Within HSE06, Ba2LaBiO6 in C2/m, no. 12 (uniaxial strain ∥ [010]: -3%) is found to have a longest distance from La to its first shell of neighbours of 2.392 Å and a mean transverse strain of 0.873 %.